First-principles data

At the vdW-DF-C09 level, litharge (PbO) shows a formation energy from the elements of -1.2 eV per atom. In the lab, it shows a formation enthalpy of -219 kJ/mol (α, tetragonal).
According to DFT-PBEsol, a (001) film of RhCo (about 8 Å thick ({10-11} on the underlying hexagonal axes), with Ru for the outermost Co) has a mean nearest-neighbour (NN) spacing of 2.522 Å, a thickness between the outermost atoms of 6.308 Å and a nearest-neighbour separation between a substitutional atom and the host film of 2.506 Å.
According to DFT (r2SCAN), a neutral Pd vacancy in a sheet of PdS2 (24-atom cell) has a thickness between the outermost atoms of 1.302 Å, a mean radial displacement of the defect's first coordination shell (positive outward) of -0.086 Å and a largest displacement of a host atom of 0.158 Å.
At the DFT-PBEsol level, a substitutional Sb impurity at the Ge site in melilite-type Ba$_{2}$ZnGe$_{2}$O$_{7}$ (1 in 4) shows a substitution energy E$_{sub}$ of 2.5 eV.
According to DFT-PBEsol, a (010)-oriented ordered GeSe$_{0.5}$Te$_{0.5}$ surface (Cm) (8.1 Å film) has a CBM depth below vacuum of 4.2 eV.
At the DFT-PBEsol level, the (100) surface of YSc2InN4 (I-4m2) (6.9 Å film) shows a surface energy γ of 1.1 J/m^2.
At the SevenNet-0 (machine-learned potential) level, ordered PdSe$_{0.25}$S$_{1.75}$ (R3) shows a formation energy from the elements of -0.2 eV per atom.
At the vdW-DF-C09 level, a nanosheet of ordered GaTe$_{0.25}$Se$_{0.25}$S$_{0.5}$ shows a calculated widest DOS gap near the Fermi level E$_{F}$ of 1.502 eV and a calculated occupied-unoccupied gap of 1.502 eV.
According to DFT (LDA), a (001)-oriented CoB surface (Pnma) (7.8 Å film) has a surface energy γ of 3.8 J/m^2.
At the DFT-PBE level, a (11$\bar{2}$0)-oriented RbLaO$_{2}$ surface (R$\bar{3}$m) (5.6 Å film) shows a mean nearest-neighbour (NN) spacing of 2.480 Å, a z$_{max}$ − z$_{min}$ of the slab's atomic positions of 3.992 Å and a separation of the closest pair of atoms of 2.259 Å.
According to PET-OMat-S+D3(BJ) (machine-learned potential), a neutral vacant Bi site (site 2 of 3) in Bi$_{3}$SbSTe$_{5}$ (P1) (30-atom cell, from the pure elements) has an E$_{f}$ of 1.8 eV.
According to MACE-MPA-0+D3(BJ) (machine-learned potential), a (010)-oriented CdSb surface (Pbca) (8.3 Å film) has a surface energy γ of 0.6 J/m^2.
At the hybrid DFT (HSE06) level, zinc-blende AlAs shows a calculated smallest valence-to-conduction band gap at the same k-point of 2.617 eV. Experiment gives AlAs (F-43m) a smallest direct gap of 3.03 eV (zincblende, 300 K, excitonic gap, high impurity content, photoluminescence).
At the DFT-PBEsol level, a (110)-oriented TiVGe$_{4}$ surface (F222) (6.4 Å film) shows a mean nearest-neighbour (NN) spacing of 2.494 Å, a z$_{max}$ − z$_{min}$ of the slab's atomic positions of 6.069 Å and a separation of the closest pair of atoms of 2.465 Å.
According to DFT-PBE, a substitutional In impurity at the Si site in WSiC$_{2}$ (P6$_{3}$mc) (1 in 8) has a D(E) averaged from about 0.4 eV below to about 0.4 eV above E$_{F}$ of 0.375 states/eV per atom.
According to DFT-PBEsol, a substitutional Ga impurity at the Hg site in potarite (PdHg) (1 in 16) has a cell length a of 3.016 Å, a c-axis lattice parameter of 3.723 Å, an average nearest-neighbor distance at the 12-coordinate dopant site of 2.825 Å and a relative variation of the volume per atom of -0.837 %.